DFT results

crystal & system & functional & remark & ground-state QTAIM charge of C [e] & final-state Bader charge of C, including the core-hole charge [e] & gain in QTAIM electron population of the adsorbate due to the core hole (exaggerates the charge transfer) & range (max − min) of C 1s shifts over like atoms in the initial-state approximation [eV] \\
\hline
OH-terminated α-cristobalite SiO$_{2}$(101) bearing 4.9 single Si–OH groups per square nanometer & C atom (in C3H9HfO3; bonded to 3 H and O; one of 3 alike) of the adsorbed product of the step O-H* + Hf(OMe)4 → O-Hf(OMe)3* + MeOH, coverage 0.61 per nm² & r2SCAN on r2SCAN+rVV10 geometries & the product may have lower forms & 0.54 & -0.59 & 0.10 & 0.16 \\